{"formula": "TlCaVO4", "sg": "Pnma, No. 62", "xc": "r2SCAN", "volume [Å³ per atom]": 15}
{"formula": "MgBe4Se2S3", "sg": "P3m1, No. 156", "xc": "r2SCAN+rVV10", "volume [Å³ per atom]": 16}
{"formula": "MnAlN2", "sg": "I-42d, No. 122", "xc": "r2SCAN", "volume [Å³ per atom]": 11}
{"formula": "Pb2MgWO6", "sg": "Pnma", "xc": "HSE06", "calculated band gap [eV]": 3.4}